{"compound": "trigonal InAl5P2As4", "space_group": "P3m1", "system": "external pressure of 1.5 GPa", "method": "DD-RSH-CAM", "calculated direct band gap [eV]": 1.986}
{"compound": "monoclinic Fe2Se3O12", "space_group": "P2_1/c", "method": "GGA-PBEsol", "remark": "not the ground state", "net spin moment [μB per atom]": 0.6}
{"compound": "rhombohedral NaBiCl6", "space_group": "R-3m", "method": "PET-OMat-S (machine-learned potential)", "lowest ω_opt(Γ) (< 0 if imaginary) [cm⁻¹]": -66.27}
{"compound": "Ta5Au", "space_group": "C2/m", "method": "HISS", "volume [Å^3/atom]": 18}